MgCu$_2$ZrC$_2$ (P4/mmm), C-site N, 12.5% N-doped | PBE | density of states within about 0.4 eV of the Fermi level: 0.458 states/eV per atom
GeSi$_3$C (P1), C-site S (next to 3 Ge and 1 Si), 1 in every 6 substituted | GFN1-xTB (tight binding) | density of states within about 0.4 eV of the Fermi level: 0.167 states/eV per atom
MoSn3S8 (R-3m), Sb substituting for S (next to 3 Sn), 1 in 16 | LDA (remark: doubtful: the average over energy may be far from the value at the Fermi level itself, and can even change the other way) | density of states within about 0.4 eV of the Fermi level: 0.363 states/eV per atom
Hf$_2$ZrCN$_2$ (P3m1), neutral vacancy on the Hf sublattice (next to 3 C and 3 N), 24-atom supercell | r²SCAN+SOC | density of states within about 0.4 eV of the Fermi level: 0.154 states/eV per atom
Pt$_3$Te$_4$S$_2$ (R3) | PBE | density of states within about 0.4 eV of the Fermi level: 0.302 states/eV per atom
TaSnSe$_4$ (P$\bar{3}$m1), neutral Sn self-interstitial, 24-atom supercell | r²SCAN+D3(BJ) | density of states within about 0.4 eV of the Fermi level: 0.272 states/eV per atom
BeNi$_3$Al$_2$ (Cmmm), neutral Be-on-Ni antisite (12-fold site), 24-atom supercell | LAK | density of states within about 0.4 eV of the Fermi level: 0.424 states/eV per atom
C15 YAl$_2$, Al-site Pb, 1 in every 16 substituted | r²SCAN | density of states within about 0.4 eV of the Fermi level: 0.409 states/eV per atom